hydroxylated α-Al2O3(0001), with 15.3 bridging OH per nm², Al atom (bonded to 3 C, and to O of the surface) of intact adsorbed Al2Me6, coverage 0.73 per nm²; PBEsol ΔSCF on r2SCAN+rVV10 geometries (remark: its lab check passed, but had no case like this; partly dissociated, with a bond stretched by over 18%; its calibration, in a metal, may not carry over); binding energy Eb of the aluminum 2p3/2 level with respect to the vacuum level of the surface without adsorbates (calibrated to one measured line): 77.10 eV
bare AlN(10-10), surface Al atom (bonded to H and 3 N; 0.1 Å above the adsorbate-free surface's top heavy atom) beside reacted SiH3(NMe2) (split into C2H8NSi (on Al and N) and H (on Al)), coverage 1.08 per nm²; PBEsol ΔSCF on r2SCAN+rVV10 geometries (remark: its lab check passed, but had no case like this; its calibration, in a metal, may not carry over; other products may be lower); binding energy Eb of the aluminum 2p3/2 level with respect to the vacuum level of the surface without adsorbates (calibrated to one measured line): 77.96 eV
clean Al(111) surface, surface Al atom (bonded to 9 Al, and to Si of the adsorbate; 0.2 Å above the adsorbate-free surface's top heavy atom) beside the adsorbed product of the step SiH3(NiPr2) → SiH3* + NiPr2*, coverage 0.91 per nm²; PBEsol ΔSCF on r2SCAN+rVV10 geometries (remark: its lab check passed, but had no case like this; the product may have lower forms); Al 2p3/2 core-level binding energy relative to EF (calibrated against one experimental peak): 72.57 eV; ΔBE(Al 2p3/2) vs. the substrate peak: -0.08 eV